{"compound": "IrPtCuAl3", "space_group": "Cmmm", "method": "PET-OMat-S (machine-learned potential)", "remark": "without LO-TO splitting", "highest phonon wavenumber at q = 0 (without LO–TO splitting) [1/cm]": 364}
{"compound": "AlNbO4", "space_group": "P2_12_12", "system": "+0.5% biaxial strain in the (100) plane", "method": "SevenNet-l3i5 (machine-learned potential)", "strain energy [meV/atom]": 0.488, "mean in-plane stress σ∥ (positive = tensile) [GPa]": 1.485}
{"compound": "Sc5Co4Cu", "space_group": "P4/mmm", "method": "SG4", "calculated band gap [eV]": 0.0}
{"compound": "Cr6FeCoB4", "space_group": "Amm2", "system": "+0.8% biaxial strain in the (001) plane", "method": "PBEsol", "average DOS within approximately ±0.4 eV of the Fermi level [states/eV per atom]": 0.768, "strain energy [meV/atom]": 2.112, "mean in-plane stress σ∥ (positive = tensile) [GPa]": 4.887}
{"compound": "SrSnS2", "space_group": "R-3m", "method": "AM05", "E_form [eV per atom]": -1.2}
{"compound": "La4Sc4Ge4CN", "space_group": "Cmmm", "method": "PBEsol", "average DOS within approximately ±0.4 eV of the Fermi level [states/eV per atom]": 0.497}
{"compound": "Cr4AgZnTe8", "space_group": "F-43m", "method": "HSE06", "calculated band gap [eV]": 0.0}
{"compound": "SrCo2GeP", "space_group": "Fmm2", "system": "I4mm order", "method": "r2SCAN", "average DOS within approximately ±0.4 eV of the Fermi level [states/eV per atom]": 0.547}
{"compound": "LiSb3O4F2", "space_group": "Amm2", "method": "PBEsol", "remark": "without LO-TO splitting", "highest phonon wavenumber at q = 0 (without LO–TO splitting) [1/cm]": 648}
{"compound": "Ca6SSe3Te2", "space_group": "C2/m", "method": "HSE06", "remark": "doubtful: two programs disagree under PBEsol", "calculated band gap [eV]": 2.5}
{"compound": "MnCo2Al", "space_group": "P4/mmm", "method": "AM05+SOC", "average DOS within approximately ±0.4 eV of the Fermi level [states/eV per atom]": 0.698, "maximum site-projected spin moment [μ_B]": 2.829, "magnitude of the largest atomic orbital magnetic moment [μ_B]": 0.022}
{"compound": "Ca2MoO5", "space_group": "I4mm", "method": "HSE06", "calculated Eg (direct) [eV]": 4.931}
{"compound": "In6O", "space_group": "R-3m", "method": "MACE-MPA-0 (machine-learned potential)", "atomic volume [Å^3/atom]": 33}
{"compound": "Ir2BC", "space_group": "P-6m2", "method": "SevenNet-l3i5 (machine-learned potential)", "atomic volume [Å^3/atom]": 11}
{"compound": "V2Zr2Se7Te", "space_group": "Pm", "method": "vdW-DF2", "net spin moment [μ_B/atom]": 0.2}
{"compound": "La4Ir3Zn", "space_group": "Pmm2", "system": "+1.5% uniaxial strain along [100]", "method": "SG4", "calculated band gap [eV]": 0.0}
{"compound": "Ti4IrNi3", "space_group": "R-3m", "system": "+1.6% biaxial strain in the (0001) plane", "method": "SOGGA", "atomic volume [Å^3/atom]": 14}
{"compound": "PbCdSn2TeSe3", "space_group": "C2", "method": "r2SCAN", "atomic volume [Å^3/atom]": 28}
{"compound": "Sc6CrIr5", "space_group": "Immm", "method": "PBEsol", "net spin moment [μ_B/atom]": 0.2}
{"compound": "Ag3CuS2", "space_group": "I4_1/a", "system": "-0.8% biaxial strain in the (001) plane", "method": "PBEsol", "median of the optical transition energies [eV]": 3.263, "strain energy [meV/atom]": 0.241, "mean in-plane stress σ∥ (positive = tensile) [GPa]": -0.200}
{"compound": "Hf4NbS8Te2", "space_group": "P3m1", "system": "+2% uniaxial strain along [11-20]", "method": "SOGGA", "calculated band gap [eV]": 0.0}
{"compound": "LaP2", "space_group": "Fm-3m", "method": "PBEsol", "E_form [eV per atom]": -0.3}
{"compound": "GaAl4PAs4", "space_group": "R3m", "method": "HLE17", "harmonic average of the effective mass of holes over crystal directions [m_0]": 0.275}
{"compound": "MnFe3P4", "space_group": "Pmm2", "method": "HISS", "average DOS within approximately ±0.2 eV of the Fermi level [states/eV per atom]": 0.313}